Calculated properties

* melt-quenched amorphous InGaZnO4 (quench rate 270 K/ps), In atom (with a share of the trapped electrons; neighbours O at 2.05, 2.19, 2.25 and 2.27 Å; nearest metal Zn at 2.93 Å; 1.76 Å from the defect) at an O vacancy (charge 0; the missing O was bonded to 2 In and 1 Zn; nearest metals Zn at 1.7 Å, In at 1.8 Å, In at 2.3 Å, Ga at 3.2 Å and Ga at 3.2 Å): LAK ΔSCF on r²SCAN geometries (remark: not checked against measurements; a learned potential made the glass) In 3d core-level binding energy shift relative to the In average in the defect-free film -0.79 eV